1. CuI₂Br (P2₁/m): hybrid DFT (HSE06) theoretical E_g 1.49 eV
2. TiIrRh₂ (P4/mmm): WC theoretical E_g 0.00 eV
3. Sc₄Ti₄SiGe₃ (I4mm): WC theoretical E_g 0.00 eV
4. HgAl₂Se₂ (C2/m): PBE0+SOC (remark: doubtful: the step to a band edge, which was taken from another method's bands, may not hold here) theoretical E_g 2.63 eV